{"formula": "Hf2NbGa intermetallic", "sg": "P4/mmm", "xc": "r2SCAN", "orbital-resolved DOS at E_F for Hf 5d (eV⁻¹ per Hf atom)": 0.85, "orbital-resolved DOS at E_F for Nb 4d (eV⁻¹ per Nb atom)": 1.32, "orbital-resolved DOS at E_F for Ga 4s (eV⁻¹ per Ga atom)": 0.018, "orbital-resolved DOS at E_F for Ga 4p (eV⁻¹ per Ga atom)": 0.46}
{"formula": "C20H20CoN2O8", "sg": "P-1", "xc": "r²SCAN+rVV10 shifted to the HSE06 gap", "refractive index at 589 nm for light polarized at 31° to b": 1.65, "589 nm refractive index along an indicatrix axis inclined at 13° to a": 1.83, "refractive index n for 589 nm light polarised at 44° to the c axis": 2.10}